AlMo5W3 (space group Imm2) by SOGGA => volume 15.3 Å³ per atom
KLiCd3O4 (space group Cm), same cell size and shape as KLiZn3O4 by evGW@r²SCAN => calculated smallest direct gap 2.501 eV
Ti2HfVN4 (space group R3m) by DFT-LDA => calculated band gap 0.00 eV
Mn2Pt3Al (space group P4mm) by DFT (PBEsol) => density 13.79 g/cm³, mean distance to the nearest neighbour 2.580 Å, lattice constant a 3.265 Å, lattice constant c 8.155 Å, mean distance from the Pt site to its 10 nearest neighbours 2.698 Å
Kr (space group Fm-3m), at 3 GPa by HSE06+D3 => lattice constant a 5.210 Å, density 3.935 g/cm³, mean distance to the nearest neighbour 3.684 Å, shortest distance from Kr to its first shell of neighbours 3.684 Å, longest distance from Kr to its first shell of neighbours 3.684 Å, change in volume -35.16 % [measured: Kr (fcc, Fm-3m) at ambient pressure: a = 5.721 Å, density 3.09 g/cm³]
Ag2HgSbTe4 (space group I-42m) by r2SCAN meta-GGA => density of states within about 0.2 eV of the Fermi level 0.423 states/eV per atom
TaPd (space group P4/mmm) by DFT (PBEsol) => elastic constant C13 163.2 GPa, elastic constant C33 370.2 GPa, elastic constant C44 129.2 GPa, Poisson's ratio (Hill average) 0.333, longitudinal speed of sound in a polycrystal 4.773 km/s, transverse speed of sound in a polycrystal 2.386 km/s
C4H4O2 (space group P21), +2% biaxial strain in the (001) plane by evGW@r²SCAN => calculated smallest direct gap 8.049 eV
Ca2AgSbS4 (space group P2/m) by HSE12s => calculated band gap 1.73 eV
BeO (space group P42/mnm), +3% biaxial strain in the (100) plane by DFT (PBEsol) => hole mass (harmonic mean over directions) 1.289 m_e, median energy of the optical transitions 13.32 eV, energy relative to the unstrained cell 15.73 meV/atom, mean in-plane stress, positive in tension 11.70 GPa
Lu4PdPtAl2 (space group Pmm2) by r2SCAN meta-GGA => density 10.03 g/cm³, mean distance to the nearest neighbour 2.824 Å, lattice constant a 3.710 Å, lattice constant b 4.368 Å, lattice constant c 10.79 Å, mean distance from the Lu site to its 7 nearest neighbours 2.994 Å
La4Cu4O4SSe3 (space group P4mm), -0.8% uniaxial strain along [110] by evGW0@PBEsol => calculated smallest direct gap 2.712 eV